Simulation summary

Task: estimate the DFT-PBEsol result for diffusive transport of molybdenum along the Σ3[1-10](111) symmetric tilt GB in rhodium (fcc) (remark: the same calculation in r2SCAN missed its lab check).
Answer: energy of the substitutional Mo above the most stable state of Mo there 0.00 eV and energy of the pair of substitutional Mo and a vacancy on Rh sites above the most stable state of Mo there 1.70 eV

Task: estimate the DFT-PBEsol result for the band of the bend of OH bonded to In and Zn (the higher in wavenumber of 2 such; one mode per cell) at the reacting site before the step O-H* + AlMe3 → O-AlMe2* + CH4 on a-InGaZnO4 with 6.9 surface OH sites per nm² (A_cell = 1.2 nm²) (remark: such values missed their lab check in r2SCAN+rVV10; one small patch, and a learned potential made the glass).
Answer: harmonic wavenumber 893 cm-1

Q: What does DFT-r2SCAN give for a nearest-neighbor P_C–P_Si pair in 4H-SiC [#186] (4H polytype, charge 0, Cs symmetry, local vibrational mode: the highest of 3, mostly of atoms other than the defect's P, in a phonon gap) (remark: its lab check passed, but had no case like this)?
A: The harmonic wavenumber is 720 cm-1.

Task: estimate the dielectric-dependent r2SCAN hybrid on r2SCAN geometries result for Al on C's site at the Lomer edge dislocation in C [Fd-3m] (Burgers vector 1/2⟨110⟩, line along ⟨110⟩, glide plane (001), core structure: 5/7 ring, one defect per 10.1 Å of line) (remark: the same calculation in r2SCAN missed its lab check in Si; the crystal between the cell's cores is strongly sheared).
Answer: binding energy to the dislocation (positive if they attract, charge -1) 6.14 eV

Task: estimate the HISS result for a nearest-neighbor Ti_Hf–Li_i pair in monoclinic HfO2 [#14] (total magnetic moment 1 μB for q = 0 and 2 μB for q = -1) (remark: such barriers missed their lab check, and real ones can be far lower).
Answer: Marcus capture barrier (electron capture at charge 0) 0.00 eV

Q: What does PBEsol ΔSCF on r2SCAN+rVV10 geometries give for a C atom (bonded to H and C, and to O of the surface) of intact adsorbed C2H2 on p(2×2)-O/Ir(111) (0.25 ML, fcc hollow) (surface coverage 0.98 nm⁻²) (remark: not checked against measurements; a bond of the surface opens)?
A: The core-level C 1s binding-energy shift (relative to C bonded to H and C in gaseous C2H2, after adding the adsorbate-free surface's work function) is -0.64 eV.

Task: estimate the transition-state theory on rev-vdW-DF2//r2SCAN+rVV10 result for the reaction Zr-O-H* + InMe3 → Zr-O-InMe2* + CH4 (next cycle's ligand exchange; following O-H* + ZrCl4 → O-ZrCl3* + HCl and then O-ZrCl3* + H2O → O-ZrCl2(OH)* + HCl and then O-ZrCl2(OH)* + H2O → O-ZrCl(OH)2* + HCl and then O-ZrCl(OH)2* + H2O → O-Zr(OH)3* + HCl; the grafted Zr is bonded to one O and one OH of the surface) on (101) face of α-cristobalite (SiO2) bearing 4.9 single silanols (≡Si–OH) per square nanometre (lateral cell size 1.63 nm²) (remark: r2SCAN+rVV10 missed its lab check on barriers).
Answer: log10 of the rate of crossing the barrier in s⁻¹ (from the gas at 1 Torr, per free site, 100 °C) 2.9, log10 of the rate of crossing the barrier in s⁻¹ (from the gas at 1 Torr, per free site, 200 °C) 2.1, log10 of the rate of crossing the barrier in s⁻¹ (from the gas at 1 Torr, per free site, 300 °C) 1.6, log10 of the rate of crossing the barrier in s⁻¹ (from the gas at 1 Torr, per free site, 400 °C) 1.2, log10 of the rate constant of crossing the barrier in s⁻¹ (from the adsorbed state, 100 °C) 5.9 and log10 of the rate constant of crossing the barrier in s⁻¹ (from the adsorbed state, 200 °C) 7.0

Q: What does HISS give for V_Ga near the SiO2/Al0.25Ga0.75N interface on the polar faces of Al0.25Ga0.75N (5.8 Å into the Al0.25Ga0.75N from interface 1, the metal face, (0001), of Al0.25Ga0.75N against SiO2, site bonded to 4 N) (remark: one site in one model; not converged with the cell's size; an unsure charge correction; the same calculation in HSE06 missed its lab check)?
A: The transition level above valence band of Al0.25Ga0.75N (-1/-2) is 2.39 eV and the transition level above valence band of Al0.25Ga0.75N (-2/-3) is 2.76 eV.